Calculations on the CsCl-type NiAl(110)–B–CsCl-type NiAl(110) junction with 6.9 B atoms per nm² (listed from the bottom up, close-packed rows parallel) with r2SCAN meta-GGA (remark: an idealized interface; a lower structure may exist) yield a net Bader charge per area of the B of -4.6 e/nm².
With r2SCAN meta-GGA, we obtain for the fcc Rh(111)/B/fcc Rh(111) junction with 12.4 B atoms per nm² (listed from the bottom up, close-packed rows parallel, the two leads twinned) (remark: an idealized interface) a net Bader charge per area of the B of 3.8 e/nm².